DFT results

DFT-r2SCAN predicts that YScZnIn [F-43m] has an elastic stiffness constant C11 of 94.2 GPa, an elastic stiffness constant C12 of 58.2 GPa and an elastic stiffness constant C44 of 60.1 GPa.
r2SCAN+rVV10 predicts that orthorhombic Y4SiBr6 [Pbam] has a ΔEf of -1.81 eV atom⁻¹.
DFT-r2SCAN gives monoclinic Pt2Ca5 [C2/c] a Ca 3d contribution to N(EF) in states per eV per Ca atom of 0.40 and a Pt 5d contribution to N(EF) in states per eV per Pt atom of 0.088.
DFT-r2SCAN predicts that cubic CuPtTiMg [F-43m] has a theoretical band-gap energy (incl. SOC) of 0.00 eV.
r2SCAN+rVV10 predicts that monoclinic La6GeP2S3 [C2/m] has a L* value of 56, a CIELAB a* of -1, a color parameter b* of -8 and a chroma in the CIE L*a*b* colour space of 8.
DFT-r2SCAN gives Hf2BiAs [P63/mmc] a L* value of 72, a CIELAB a* of 2, a color parameter b* of -4 and a chroma in the CIE L*a*b* colour space of 5.
DFT-r2SCAN gives orthorhombic Ir4RhTi [Cmmm] a ΔEf of -0.47 eV atom⁻¹.
r2SCAN+rVV10 gives hexagonal AgEuSb [P63/mmc] a L* value of 76, a CIELAB a* of -4, a color parameter b* of -2 and a chroma in the CIE L*a*b* colour space of 5.